Computed values

interstitial In near the interface in model 2 of a-SiO₂ on a-InGaZnO₄, host a-SiO₂, depth from interface 2: 3.7 Å, bonded neighbors: 4 O at q = +3, 1 O at q = +1 by hybrid DFT (HSE06) (remark: one site in one model; shallow levels aren't counted; includes a wider rearrangement of the stack) → lowest-formation-energy charge state across the whole amorphous InGaZnO₄ band gap 3 e